Calculated properties

ordered NaCl0.5I0.5 [R-3m] was studied in LDA, where its volume equals 25.4 Å^3/atom.

A freestanding sheet of VSeTe (uniaxial strain εxx = +2%, x ∥ shortest lattice vector) was studied in PBE, where its VBM depth below vacuum equals 5.27 eV.